DFT results

When IrPt3 in No. 221 is calculated with PBEsol, the volume is 14.8 Å³/atom.
We ran PBEsol on Hf3PbO8 in Immm (-3% biaxial strain in the (001) plane, other dimensions held) and found that its lowest optical phonon at the zone centre (negative if imaginary) is -43.73 cm⁻¹, its mean electronic relative permittivity is 5.106 and its long-wavelength refractive index (mean over directions) is 2.260.